Computed values

formula, symmetry, case, theory, remark, result
BaCd2N2, "P-3m1, no. 164", -, r2SCAN, -, lowest optical phonon at the zone centre (negative if imaginary) 85.08 cm⁻¹
MoS8Sn2Zr, "C2/m, no. 12", -, PBEsol, -, volume 22.5 Å³/atom
Ca3GeO5, "P-43m, no. 215", -, BEEF-vdW, -, formation energy -2.64 eV/atom
NaO, C2/m, -, PBEsol, -, lowest optical phonon at the zone centre (negative if imaginary) 104.3 cm⁻¹; mean electronic relative permittivity 2.503; long-wavelength refractive index (mean over directions) 1.582
BaFSe2Y, "P4/mmm, no. 123", -3% isotropic strain within the (001) plane, GW (G₀W₀@r2SCAN), -, calculated smallest direct gap 3.270 eV
CsLaSe2, P-3m1, on the lattice of CsYSe2, HSE06, -, calculated smallest direct gap 3.034 eV
BaCu2, "P6/mmm, no. 191", -, PBEsol, -, volume 23.4 Å³/atom
GeSn, "P3m1, no. 156", pressurized to 1.5 GPa, r2SCAN-L, -, density of states within about 0.2 eV of the Fermi level 0.130 states/eV per atom
O5SW2, "P4mm, no. 99", -, MACE-MPA-0 (machine-learned potential), doubtful: it relaxed to a cell whose proportions differ from the given one's by over 8%, lowest optical phonon at the zone centre (negative if imaginary) -85.46 cm⁻¹
La4Sc, "R-3m, no. 166", -, HSE06, -, density of states within about 0.2 eV of the Fermi level 1.120 states/eV per atom
LiBSe2, I-42d, -, r2SCAN, -, lattice constant a 5.682 Å; lattice constant c 8.809 Å; density 4.103 g/cm³; mean distance to the nearest neighbour 2.194 Å; shortest distance from Li to its first shell of neighbours 2.543 Å; longest distance from Li to its first shell of neighbours 2.543 Å
As5BGa4, "I-4m2, no. 119", -, LDA, -, calculated band gap 0.37 eV